Calculated properties

formula & space group & system & theory & remark & result \\
\hline
adlayer of RuCp on Al/Ru-terminated RuAl(110) & - & supercell area of 1.77 nm² & rev-vdW-DF2 & not checked against measurements & average formation energy per adsorbate with respect to solid Ru, CH$_{4}$ gas and H$_{2}$ gas, 3.9 adsorbates/nm² 5.29 eV \\
O interstitial (O_i) near the interface, m-HfO$_{2}$(001) on a-SiO$_{2}$ & - & 6.3 Å into the monoclinic HfO2 from interface 1, bonded to 3 Hf + 1 O at charge +2, bonded to 3 Hf at charge -2 & hybrid DFT (HSE06) & one site in one model; a metastable level; this method missed its lab check; includes rebonding & ΔQ (+2/+1) 4.9 amu^½ Å \\
reaction Mo(NH3)Cp2* → MoCp2* + NH3* on Mo/N-terminated β-Mo2N(001) & - & - & rev-vdW-DF2 & this method missed its lab check; an adsorbate's ring lies on the surface, and has nearly left its metal; the barrier may be far too high, as the path may not begin at the reactant's lowest pose & activation energy from the adsorbed reactant 0.57 eV \\
amorphous Ga-Zn oxide (Ga:Zn = 1:2) & - & O atom (bonded to 4 Zn; 2.77 Å from the defect) at an O vacancy holding two H (charge 0; as two H on metals; the missing O was bonded to 4 Zn; nearest metals Zn at 1.6 Å, Zn at 1.8 Å, Zn at 2.3 Å, Zn at 2.6 Å and Zn at 3.4 Å) & DFT (r2SCAN) & not checked against measurements; a learned potential made the glass; with the core hole its sign may differ & initial-state oxygen 1s core-electron binding energy minus its mean value in the film without defects 0.45 eV; initial-state O 1s core-level binding energy shift relative to the same atom in the defect-free structure 0.34 eV \\
Ta$_{4}$N$_{5}$ & I4/m & Cd$_\text{N}$ defect, most favorable crystallographically distinct site, rich conditions limited only by the pure elements or spontaneous vacancies, no other intermetallics or compounds included & optB86b-vdW on r2SCAN geometries & not checked against measurements & dissolution energy of Cd from bulk Cd (Ta-rich) 3.30 eV; dissolution energy of Cd from bulk Cd (N-rich) 5.34 eV \\
InGaZnO$_{4}$ & P2/m & Al$_\text{Ga}$-Vac$_\text{Ga}$ associate, cation-ordered cell, M = 0 μB at charge -1, M = 1 μB at charge -2, metastable structure in charge state -1 & HISS & one charge is never the lowest (negative U); a lower electronic state was found; one vibration describes it poorly; from an extrapolated curve; such values missed their lab check & Huang–Rhys factor S for relaxation in charge state -2 from the geometry of charge state -1 140 \\
otherwise hydrogen-saturated 2×1 silicon (001) surface & - & band of the C-Si stretch of SiH2 bonded to C and Cl (mixed with the Si-C stretch of C bonded to four Si; one mode per cell) at the reacting site after the step SiH2Cl2(g) → SiH2Cl* + Cl* (at the two atoms of one dimer (bare Si and bare C)), 2.4 nm² surface cell & DFT (PBEsol) & the product may have lower forms & average length of the bonds undergoing the stretching vibration 1.889 Å \\
aqueous complexation reaction [Ge(OH)$_{6}$]²⁻ + C$_{7}$H$_{6}$O$_{3}$ = [Ge(C$_{7}$H$_{4}$O$_{3}$)(OH)$_{4}$]²⁻ + 2 H$_{2}$O & - & ligand, in any protonation state: salicylate & r2SCAN-D4/SMD//B3LYP-D4 with no outer waters & not checked against measurements, and ωB97M-V/SMD's mean absolute error on binding constants is 9.3 log units & common logarithm of the reaction equilibrium constant at 25 °C 13.0 \\
decomposition of adsorbed SiH$_{3}$SiH$_{2}$SiH$_{2}$ to adsorbed SiH$_{3}$SiH$_{2}$ and adsorbed SiH$_{2}$ on Si/Ti-terminated Ti$_{5}$Si$_{3}$(0001) & - & - & RPBE//rev-vdW-DF2 & not checked against measurements; the program warned about an electronic state; an adsorbate has partly split & reaction energy with each species adsorbed separately -0.72 eV \\
cubic CdTe & - & Zn$_\text{i}$ defect & G0W0@r2SCAN + r2SCAN+rVV10 relaxation energies & a lower state may be missing; spin-orbit coupling matters here, and is left out; not converged with the cell's size; not checked against measurements & charge-state transition level (+2/0) referenced to the VBM 1.37 eV \\
bare W(110) & - & C atom (bonded to 3 H and C; one of 4 alike) of intact adsorbed Hf(NEtMe)4, coverage 0.67 per nm² & r2SCAN on r2SCAN+rVV10 geometries & the hole is probably overscreened in this small cell; a charge-transfer final state, so the main line may lie higher & final-state partial charge on C from Bader analysis, including the charge of the core hole -1.09 e; ΔN$_{Bader}$ of the adsorbate (core-hole state minus ground state, overestimates charge transfer) 0.55 \\
gaseous Cu(NMe2) & - & name: (dimethylamido)copper & G0W0@ωB97X-D3(BJ)//ωB97X-D3(BJ) & not checked against measurements & vertical ionization energy from occupied level 13 (counted from the HOMO, degenerate levels as one) 26.3 eV \\
the product complex of the gas-phase ligand exchange Ni(tmeda)Cl2 + SiH2I2 → Ni(tmeda)ClI + SiH2ClI & - & triplet; tmeda: tetramethylethylenediamine & PBE0-D3(BJ)//ωB97X-D3(BJ) & not checked against measurements & H(298 K) − ΣH(free reactants, 298 K) -52.6 kJ/mol \\
monoclinic HfO$_{2}$ & P2$_{1}$/c & Lu$_\text{Hf}$-Ta$_\text{Hf}$ associate, charge +1, spin 1/2, about C1 symmetry, nucleus: Hf with 7 O at 2.06 to 2.18 Å, 2.16 Å from the atom with the most spin & PBEsol on HSE06 geometries & the isotropic part lacks core polarization & A$_{iso}$(¹⁷⁷Hf) -11.8 MHz; dipolar ¹⁷⁷Hf hyperfine coupling constant T (A∥ = a$_{iso}$ + 2T) -0.31 MHz \\
zinc-blende GaAs & F-43m & C on As's site next to Se on As's site, charge 0, Cs symmetry, local vibrational mode: the highest of 3, mainly a stretch of Ga-C & DFT (r2SCAN) & - & harmonic isotopic shift Δν relative to ¹²C on ¹³C labeling of the defect's C atom -21.5 cm⁻¹ \\
non-crystalline Ga-Zn oxide of metal composition Ga:Zn = 1:1 & - & H atom (neighbours Ga at 1.56 Å (which has 2 O), Ga at 1.96 Å (4 O); nearest O at 2.30 and 2.50 Å) at an O vacancy with one H 2.5 Å away (charge 0; as H on metal; the missing O was bonded to 1 Ga and 2 Zn; the metals nearest to the vacant site are Ga at 1.6 Å, Zn at 1.7 Å, Zn at 2.3 Å, Ga at 3.2 Å and Ga at 3.4 Å) & LAK on r2SCAN geometries & a learned potential made the glass; this form is never the stable one in HSE06 & N$_{s}$↑ − N$_{s}$↓ in the atom's PAW sphere 0.037 electrons \\